DFT results

- gaseous SrMe2: PBE0-D3(BJ) d(Sr-C), centre to ligand 2.516 Å, IAO atomic charge at the Sr centre 1.65 e, Bader partial charge on the Sr centre 1.49 e
- gaseous SrMe⁺, singlet, cation of: methylstrontium: ωB97X-D3(BJ) d(Sr–C) 2.416 Å